Simulation summary

Compound, Symmetry, Case, Functional, Density of states N(E) averaged over approximately EF ± 0.2 eV [states/eV per atom]
TaV, Cmmm, "(100) slab, thickness t = 4.8 Å", PBE, 0.983